Calculated properties

According to r²SCAN, Si substituting for Al at the Σ7 (321)[-111] symmetric tilt grain boundary in CsCl-type NiAl (most stable site, one solute atom per 0.92 nm²) has a shortest Si-Ni distance from the solute of 2.29 Å, a shortest Si-Al distance from the solute of 2.64 Å, a Bader charge of the Si solute of -0.06 e and a Voronoi volume of the Si solute of 10.7 Å³.